DFT results

Compound & Symmetry & Case & Method & Remark & Result \\
\hline
indium gallium zinc oxide & P2/m & zinc monovacancy, no cation disorder, net spin moment per supercell 1 μB in charge state -1 and 0 μB in charge state -2 & HISS & one charge is never the lowest (negative U) & mass-weighted displacement ΔQ between the charge states (-1/-2) 2.84 amu^½ Å; largest displacement of an atom between the charge states (-1/-2) 0.12 Å \\
single-silanol-terminated (101) surface of α-cristobalite SiO$_2$ with a hydroxyl density of 4.9 nm⁻² & - & etch step (*O)3SiH + HF(g) → (*O)2SiHF + *OH (HF breaking the Si-O back bond), simulation cell of 1.63 nm² & transition-state theory on rev-vdW-DF2//r2SCAN+rVV10 & r2SCAN+rVV10 missed its lab check on barriers & log10 of the rate of crossing the barrier in s⁻¹ (from the gas at 1 Torr, per free site, 250 °C) -4.7; log10 of the rate of crossing the barrier in s⁻¹ (from the gas at 1 Torr, per free site, 600 °C) -1.8; log10 of the rate constant of crossing the barrier in s⁻¹ (from the adsorbed state, 25 °C) -10.4; log10 of the rate constant of crossing the barrier in s⁻¹ (from the adsorbed state, 250 °C) -0.7; log10 of the rate constant of crossing the barrier in s⁻¹ (from the adsorbed state, 600 °C) 4.5 \\